According to r²SCAN, orthorhombic Mn₅As₄ (space group Cmc2₁) has a magnetic moment per atom of 0.4 μB/atom.

According to GGA-PBEsol, orthorhombic Y₂Co₂Al (space group Immm) has a magnetic moment per atom of 0.0 μB/atom.